Calculated properties

HfO2/SiO2 bilayer on (001)-oriented Si0.75Ge0.25 epitaxially strained to the Si lattice, Si atom (bonded to 4 O at 1.60 to 1.67 Å; 2.7 Å from the defect's centre; 2.4 Å into the amorphous SiO2 from the Si0.75Ge0.25/SiO2 interface at the channel's lower face) at interstitial H (charge +1; 2.8 Å into the amorphous SiO2 from the SiO2/HfO2 interface nearest the channel's lower face) in a stack; r2SCAN ΔSCF on HSE06 geometries (remark: atoms' shifts narrowly missed their lab check; one small model of the interface; the alloy is an ordered stand-in; the frozen core made Si's shifts 12% too large in test molecules); Si 2p core-level shift (CLS) referenced to the same atom in the defect-free cell: 0.31 eV
Si52N56H16 model of Si-rich a-SiN:H with 13% hydrogen content, one HF molecule, static, min.-energy site, 1 cell, d(center–nearest atom) = 2.36 Å in pristine glass, min. contact d(H···N) = 1.64 Å; r2SCAN+rVV10 (remark: the glass is a bond-switching model; for the intact gas, which may also react with the glass); net AIM charge on the molecule: -0.09 e; bond length r of the molecule: 0.980 angstrom; largest atomic displacement u_max (glass atoms only): 0.14 angstrom; E_strain (glass): 0.08 eV